[r²SCAN] MgIn3Ga2 (C2/m): absorption of a small sphere in water (400 to 700 nm) = 5.2 μm²/μm³, absorption of a small sphere in water (700 to 1350 nm) = 1.5 μm²/μm³